DFT (LDA) predicts that Mg2Y3Tl (space group P-3m1) has a density of states N(E) averaged over approximately E_F ± 0.2 eV of 0.939 states/eV per atom.

DFT (LDA) gives Ta2MoOs (space group Fm-3m) (+4.5% biaxial strain in (111), no Poisson relaxation) a density of states N(E) averaged over approximately E_F ± 0.2 eV of 0.280 states/eV per atom and a ⟨v_F⟩ of 4.484 10⁵ m/s.

DFT-PBEsol predicts that Ca6Cd2N (space group Fm-3m) (-0.5% biaxial strain in the (111) plane) has a density of states N(E) averaged over approximately E_F ± 0.2 eV of 0.845 states/eV per atom, an E(ε) − E(0) of 0.320 meV atom⁻¹ and a mean biaxial stress (tension positive) of -0.377 GPa.

DFT-PBEsol gives AgZnGaSe3 (space group Cm) a density of states N(E) averaged over approximately E_F ± 0.2 eV of 0.036 states/eV per atom.

r2SCAN+rVV10 gives Sr2HfNbSe6 (space group P4/mmm) a density of states N(E) averaged over approximately E_F ± 0.2 eV of 0.271 states/eV per atom.

HSE12 gives Rh8Cu (space group I4/mmm) a density of states N(E) averaged over approximately E_F ± 0.2 eV of 0.771 states/eV per atom.

DFT (LDA) predicts that alpha-TiAu has a density of states N(E) averaged over approximately E_F ± 0.2 eV of 0.533 states/eV per atom and a ⟨v_F⟩ of 3.927 10⁵ m/s.

PBEsol+SOC gives Mn3ZnGe2 (space group P6/mmm) a density of states N(E) averaged over approximately E_F ± 0.2 eV of 0.997 states/eV per atom, a largest atomic spin magnetic moment of 1.659 μB and a max. abs. orbital moment on a single atom of 0.008 μB.

MS0 predicts that Co2N (space group P-31m) has a density of states N(E) averaged over approximately E_F ± 0.2 eV of 0.865 states/eV per atom.

HSE12 predicts that Sn4B2TeSe (space group P-6m2) (on the lattice of Sn4C2TeSe) has a density of states N(E) averaged over approximately E_F ± 0.2 eV of 0.276 states/eV per atom.

hybrid DFT (HSE06) gives ordered Mg0.875Zn0.125 (space group P-6m2) (+1% uniaxial deformation along [1-100]) (remark: doubtful) a density of states N(E) averaged over approximately E_F ± 0.2 eV of 0.323 states/eV per atom.

DFT-PBEsol gives ordered Si0.5Ge0.125Sn0.375 (space group P3m1) a density of states N(E) averaged over approximately E_F ± 0.2 eV of 0.031 states/eV per atom.